Calculated properties

[PBEsol on r2SCAN+rVV10 geometries] freestanding (101)-oriented tetragonal HfO2 (P42/nmc) thin film with a thickness of 6 cation layers, indexed on a 3.6 × 3.6 × 5.2 Å cell, 1×2 cell, bare, doped with 2 Al for Hf and 1 O vacancy per 89 Å² cell, dopants in the middle layers (remark: not checked against measurements; the doped film is only metastable): solution energy (taking up corundum and giving off monoclinic HfO2) = 0.775 eV per Al, magnitude of the change on doping in the vacuum-level step = 0.18 eV
[PBEsol on r2SCAN+rVV10 geometries] a free-standing (001) film of 6 cation layers cut from polar orthorhombic (Pca21) ZrO2, polar axis c, 1×2 cell, with 2 × (OH⁻ added on the positive face and H⁺ added on the negative face), doped with 1 Al for Zr and 1 interstitial H per 53 Å² cell, dopants in the middle layers (remark: not checked against measurements): solution energy (taking up corundum and H2O and giving off monoclinic ZrO2) = 0.497 eV per Al